## C₁₆H₁₈BrNO₂ in P2₁
r²SCAN+rVV10 results
Bader volume averaged over C sites: 10.2 Å^3
Bader volume averaged over H sites: 5.8 Å^3
Bader volume averaged over O sites: 17.4 Å^3
Bader volume averaged over N sites: 13.0 Å^3
Bader volume averaged over Br sites: 35.1 Å^3

## C₁₆H₁₂O in P1̄
r²SCAN+rVV10 results
K/μ: 2.14
longitudinal sound velocity: 3.65 km s⁻¹
transverse speed of sound: 1.96 km s⁻¹
average speed of sound: 2.18 km s⁻¹
T_Debye: 311 K
minimum lattice thermal conductivity κ_min: 0.96 W/mK

## Sc₆As₂PTe₃ in C2/m
r²SCAN results
unscreened Drude plasma energy: 2.98 eV
minimum Drude plasma frequency over polarization directions: 1.95 eV
lowest-energy plasmon: 17.08 eV
solar absorptivity of the opaque material: 61 %
visible light transmittance of a 10 nm film: 45 %
energy width ΔE of the hyperbolic window: 0.38 eV

## PdBiAgSe₃ in P2₁2₁2₁
r²SCAN+rVV10 results
theoretical smallest direct band-gap energy Eg,dir: 0.72 eV
theoretical Eg (with SOC): 0.56 eV

## Mn₄OF₈ in Cc
r²SCAN+U results
enthalpy of formation: -2.69 eV atom⁻¹

## PdZrF6 in Fm-3m
r²SCAN results
Néel temperature: 32 K
molecular-field ordering temperature: 43 K
ΘCW: -50 K
total magnon bandwidth W_mag: 12 meV

## TaY₃N₄ in Cmmm
r²SCAN results
interband imaginary permittivity ε″ at 0.5 eV: 31
interband imaginary permittivity ε″ at 0.75 eV: 8.8
interband imaginary permittivity ε″ at 1 eV: 15
interband imaginary permittivity ε″ at 1.25 eV: 6.1
interband imaginary permittivity ε″ at 1.5 eV: 4.6
interband imaginary permittivity ε″ at 2 eV: 1.6

## Cu₃Pb₃Sr₃O₈Cl in Pm
r²SCAN+U+rVV10 results
enthalpy of formation: -1.78 eV atom⁻¹

## lithium scandium pyrophosphate (LiScP₂O₇) in P2₁
r²SCAN shifted to the HSE06 gap results
direct-transition absorption onset at α = 1 × 10⁴ cm⁻¹: 7.22 eV
theoretical absorption edge offset above Eg: 0.17 eV
direct-transition absorption onset at α = 10 × 10⁴ cm⁻¹: 7.31 eV
direct optical absorption coefficient α at λ = 589 nm: 0.00 per μm
ideal solar cell efficiency for a 0.5 μm thick absorber with direct absorption only: 0.0 %

## Ca₆GeSi₂ in Immm
r²SCAN results
Drude plasma energy ħΩ_p: 2.27 eV
rms Fermi velocity ⟨v_F²⟩^(1/2): 6.22 ×10⁵ m/s
ρ0λ product: 68.0 ×10⁻¹⁶ Ω m²
lowest free-carrier plasma energy: 1.08 eV
ħω_p (max): 3.62 eV
resistivity–mean free path product along the best axis: 32.1 ×10⁻¹⁶ Ω m²

## In₆Mg₆Ba in Immm
r²SCAN results
electron occupation of the 5p subshell per barium atom: 6.0
DOS-weighted average of E − EF over occupied Ba 5p states: -13.80 eV
electron occupation of the 5s subshell per indium atom: 1.5
DOS-weighted average of E − EF over occupied In 5s states: -5.21 eV
electron occupation of the 5p subshell per indium atom: 2.7
DOS-weighted average of E − EF over occupied In 5p states: -2.47 eV

## TiNiGa in P63/mmc
r²SCAN results
ρ × λ (worst axis): 18.9 ×10⁻¹⁶ Ω m²

## Y6AgAl5 in Cmmm
r²SCAN results
reflectance at 450 nm: 55 %
reflectance at 550 nm: 58 %
reflectance at 633 nm: 59 %
reflectance at 650 nm: 59 %

## BaCaAu4In2 in R-3m
r²SCAN results
interband imaginary permittivity ε″ at 0.5 eV: 69
interband imaginary permittivity ε″ at 0.75 eV: 34
interband imaginary permittivity ε″ at 1 eV: 22
interband imaginary permittivity ε″ at 1.25 eV: 16
interband imaginary permittivity ε″ at 1.5 eV: 17
interband imaginary permittivity ε″ at 2 eV: 8.2

## EuAgRb₂Cl₆ in Fm3̄m
r²SCAN+rVV10 results
theoretical Eg: 0.00 eV

## Gd₂B₅ in P2₁/c
r²SCAN results
rigidity modulus: 96.6 GPa
Young's modulus: 231 GPa
Poisson's ratio (μ): 0.20
ρ: 6.84 g/cm^3
incompressibility K: 126 GPa
universal anisotropy index A^U: 1.2
experiment: density = 6.74 g/cm³ (monoclinic, theoretical density)

## Al₃Ta₂Y₄C₃ in C2/c
r²SCAN results
electron occupation of the 4d subshell per yttrium atom: 2.0
DOS-weighted average of E − EF over occupied Y 4d states: -2.31 eV
electron occupation of the 5d subshell per tantalum atom: 3.7
DOS-weighted average of E − EF over occupied Ta 5d states: -2.77 eV
electron occupation of the 3p subshell per aluminum atom: 2.3
DOS-weighted average of E − EF over occupied Al 3p states: -2.23 eV

## La9Ru4In5 in I4/mmm
r²SCAN results
interband imaginary permittivity ε″ at 3 eV: 16
interband imaginary permittivity ε″ at 5 eV: 6.4

## C5H3CdN5O2 in P21/c
r²SCAN+rVV10 results
enthalpy of formation: -0.15 eV atom⁻¹

## CuRhNiFe in F4̄3m
r²SCAN results
Bader volume averaged over Fe sites: 10.3 Å^3
Bader volume averaged over Ni sites: 11.7 Å^3
Bader volume averaged over Rh sites: 15.8 Å^3
Bader volume averaged over Cu sites: 10.8 Å^3

## IrTeI in P2₁/m
HSE results
theoretical smallest direct band-gap energy Eg,dir: 1.54 eV
theoretical Eg (with SOC): 1.27 eV
theoretical lowest direct energy gap with spin–orbit effects: 1.42 eV

## In₂AgPo₃At in Cm
r²SCAN+rVV10 results
energy above the convex hull: 38 meV/atom
ρ: 7.20 g/cm^3
formation energy per atom including spin-orbit coupling: -0.151 eV atom⁻¹
total DOS at the Fermi energy calculated with SOC: 0.005 per eV per atom

## BaCu2(PO4)2 in P-1
r²SCAN results
bulk elastic modulus: 58 GPa

## SnZnK₂Br₆ in R3
HSE results
theoretical smallest direct band-gap energy Eg,dir: 3.50 eV
theoretical Eg (with SOC): 3.42 eV
theoretical lowest direct energy gap with spin–orbit effects: 3.46 eV